Calculated properties

crystal	system	functional	remark	result
a Si dangling bond (backed by three Si) with added Br near the interface of HfO2 on Si(001)	0.6 Å into the Si from interface 1, the upper (001) face of Si against HfO2	HISS	one site in one model; shallow levels aren't counted; a lower structure may be missing	stable charge across the gap of Si 0.00 e
interstitial K in amorphous Sc2O3	total charge +1, sample mean over the set of cells	RPA on r2SCAN's orbitals	not checked against measurements; a learned potential made the glass; a lower path may be missing; from 1 of 2 cells	change from r2SCAN in the barrier to migrate 10 Å from its lowest site 0.10 eV
β-Si3N4(0001) surface with 6.0 NH2 and 6.0 NH groups per nm²	Hf atom (in a molecule with no bond to the surface; bonded to 4 N) of intact adsorbed Hf(NEt2)4, at a coverage of 0.67/nm²	PBEsol ΔSCF on r2SCAN+rVV10 geometries	its lab check passed, but had no case like this; its calibration, in a metal, may not carry over; less sure for a transition metal in a compound	core-level Hf 4f7/2 binding energy (from the vacuum level of the adsorbate-free surface, calibrated to one measured line) 19.17 eV
In-Ga-O in the amorphous phase (In:Ga at. ratio 3:1)	O atom (bonded to 2 In and 1 Ga at 1.92 to 2.17 Å), defect-free, melt-quenched sample 5	HSE06 on r2SCAN geometries	such values missed their lab check; a learned potential made the glass	quadrupole coupling C_Q of ¹⁷O 3.08 MHz
m-hafnium oxide	defect pair of an Al-on-Hf substitution and a W-on-Hf substitution (Al_Hf–W_Hf), most stable geometry for each charge state	hybrid DFT (HSE06)	the supercell may bias an open shell's anisotropy; not checked against measurements	slope of the formation energy with tensile biaxial strain in the (001) plane (charge -1, Fermi level at the valence band top) 186 meV/%; slope of the formation energy with tensile strain under uniaxial stress along [100] (charge -1, Fermi level at the valence band top) 2 meV/%
Ta(110) (clean surface)	C atom (bonded to 3 H and C; one of 2 alike) of intact adsorbed acetylacetone (enol), at a coverage of 0.81/nm²	PBEsol ΔSCF on r2SCAN+rVV10 geometries	its lab check passed, but had no case like this	core-level C 1s binding energy (from the Fermi level, calibrated to one measured line) 284.99 eV
Hf on Si's site near the interface of SiO2 on Si0.75Ge0.25(001) strained to Si	1.4 Å into the amorphous SiO2 from interface 1, at a site bonded to 4 O, Fermi level at the VBM of Si0.75Ge0.25, against hcp Hf and Si	HISS	one site in one model; a hybrid's energy for a metal is a doubtful reference; not checked against measurements	formation energy (charge 0) -1.15 eV
Mo(110) (clean surface)	surface Mo atom (bonded to H and 10 Mo; level with the adsorbate-free surface's top heavy atom; one of 2 alike) beside reacted SiH3 (split into SiH (on Mo) and 2 × H (on Mo)), at a coverage of 0.89/nm²	RPBE ΔSCF on r2SCAN+rVV10 geometries	its lab check passed, but had no case like this; other products may be lower	core-level Mo 3d5/2 binding energy (from the Fermi level, calibrated to one measured line) 227.71 eV; core-level Mo 3d5/2 binding-energy shift (relative to the substrate's own line) -0.19 eV